DFT results

## CaMgNi2H6 (Fm-3m)
DFT-PBEsol results
shear modulus: 50 GPa
Young's modulus: 129 GPa

## rhombohedral Cd6InSb4I3 (No. 146)
r2SCAN+rVV10 results
shear modulus: 10 GPa
Young's modulus: 28 GPa